Computed values

formula; functional; remark; result
*AlCl2F → *AlClF + *Cl on the Al/Ir-terminated IrAl(110) facet; RPBE//rev-vdW-DF2; -; "forward activation barrier from the adsorbed reactant 0.42 eV; transition-state energy relative to the gas-phase reactant -0.89 eV"
the reaction CH3CH2CH2* → CH3CHCH2* + H* on Ni/Si-terminated NiSi(111); rev-vdW-DF2; "this method missed its lab check; the barrier may be too low, as DFT didn't follow the whole path"; forward activation barrier from the adsorbed reactant 1.42 eV
reaction CNH* → NH* + C* on N-terminated ε-TaN(10-11); r²SCAN+rVV10//rev-vdW-DF2; the same calculation in rev-vdW-DF2 missed its lab check; forward activation barrier from the adsorbed reactant 1.44 eV
SiHCl2* → SiHCl* + Cl* on the Si-terminated tetragonal WSi2(112) surface; rev-vdW-DF2; "this method missed its lab check; the surface itself rearranges"; forward activation barrier from the adsorbed reactant 0.53 eV
decomposition of surface-bound Al(CH3)I2 to surface-bound Al(CH3)I and iodine adatom on Mo(110); r²SCAN+rVV10//rev-vdW-DF2; "the same calculation in rev-vdW-DF2 missed its lab check; a bond is so stretched that an adsorbate may be little more than its pieces; a pose with a barely broken bond is lower; the path may not begin at the reactant's pose"; forward activation barrier from the adsorbed reactant 3.54 eV
decomposition of surface-bound CH3N(CH2)CH3 to surface-bound CH3N(CH)CH3 and hydrogen adatom on Ru(0001); RPBE//rev-vdW-DF2; -; forward activation barrier from the adsorbed reactant 0.36 eV
the reaction CHCHCCHCHC* → CCHCHCCHC* + H* on Ni(111); r²SCAN+rVV10//rev-vdW-DF2; the same calculation in rev-vdW-DF2 missed its lab check; forward activation barrier from the adsorbed reactant 0.70 eV
reaction Ti(C6H6)* → Ti(cyclo[CCHCHCHCHCH])* + H* on Si-terminated TiSi(210) (axes b < c < a); RPBE//rev-vdW-DF2; the barrier may be too low, as DFT didn't follow the whole path; forward activation barrier from the adsorbed reactant 1.15 eV
reaction WH2Cp2* → WH2(Cp)* + (Cp)* on W(110); rev-vdW-DF2; "this method missed its lab check; the barrier may be too low, as DFT didn't follow the whole path; the barrier may be far too high, as the path may not begin at the reactant's lowest pose; it probably has a faster way to split"; "forward activation barrier from the adsorbed reactant 0.46 eV; transition-state energy relative to the gas-phase reactant -4.55 eV"
Ni(CO)4* → Ni(CO)3* + CO* on Al/Ni-terminated NiAl(110); rev-vdW-DF2; this method missed its lab check; "forward activation barrier from the adsorbed reactant 0.19 eV; transition-state energy relative to the gas-phase reactant -0.35 eV"
the reaction N(CH3)2* → CH3NCH2* + H* on Al-terminated Al3Ti(110); r²SCAN+rVV10//rev-vdW-DF2; the same calculation in rev-vdW-DF2 missed its lab check; forward activation barrier from the adsorbed reactant 1.33 eV
decomposition of surface-bound CH3NC(CH3)NCH to surface-bound CH3NC(CH3)NC and hydrogen adatom on Ir(111); r²SCAN+rVV10//rev-vdW-DF2; the same calculation in rev-vdW-DF2 missed its lab check; forward activation barrier from the adsorbed reactant 0.75 eV
the reaction CH3OH* → CH3O* + H* on Si-terminated CoSi2(111); r²SCAN+rVV10//rev-vdW-DF2; the same calculation in rev-vdW-DF2 missed its lab check; "forward activation barrier from the adsorbed reactant 0.34 eV; transition-state energy relative to the gas-phase reactant -0.36 eV"
CH2C_ad → CHC_ad + H_ad on PtSi (011) (Si-terminated, axes b < a < c); RPBE//rev-vdW-DF2; the surface itself rearranges; forward activation barrier from the adsorbed reactant 0.88 eV
reaction Al(CH3CH(CH2)CH3)2(EtCp)* → Al(CH3CH(CH2)CH3)(EtCp)* + CH3CH(CH2)CH3* on Al-terminated RuAl(100); r²SCAN+rVV10//rev-vdW-DF2; the same calculation in rev-vdW-DF2 missed its lab check; "forward activation barrier from the adsorbed reactant 0.41 eV; transition-state energy relative to the gas-phase reactant -1.46 eV"
elementary step Mo((CH3)3CN)_ad → Mo_ad + (CH3)3CN_ad on silicon-terminated Mo3Si(110); r²SCAN+rVV10//rev-vdW-DF2; the same calculation in rev-vdW-DF2 missed its lab check; forward activation barrier from the adsorbed reactant 1.28 eV